DFT results

According to HISS+SOC, the (010) face of wolframite-type GaTaO4 (5.6 Å thick film) (remark: doubtful: the cells may differ in a second way, such as a distortion that only some of them made, so their differences needn't come from the stated change) has an electron affinity (EA) of 2.99 eV.
At the WC level, the (010) face of monoclinic SrMg3SnN4 (Cm) (6.9 Å thick film) shows an electron affinity (EA) of 3.35 eV.
According to PBEsol+U, the (001) face of monoclinic NiWO4 (P21/c) (5.0 Å thick film) has an electron affinity (EA) of 4.43 eV.
According to r2SCAN+D4, the (100) face of orthorhombic LiSrBi (Pnma) (16.2 Å thick film) has an electron affinity (EA) of 3.00 eV.